Computed values

Compound, Case, Theory, Remark, IR band intensity per simulation cell (electric field along the surface normal) [km/mol]
amorphous SiO₂ surface model (OH coverage = 4.1 nm⁻²), "band of the umbrella of CH3 bonded to C (mixed with the wag of CH2 bonded to C and N; 2 modes per cell) at the reacting site after the step O-H* + SiMe3(NEt2) → O-SiMe2(NEt2)* + CH4, simulation cell of 1.5 nm²", rev-vdW-DF2, "not checked against measurements; one small patch, and a learned potential made the glass; the product may have lower forms", 4.8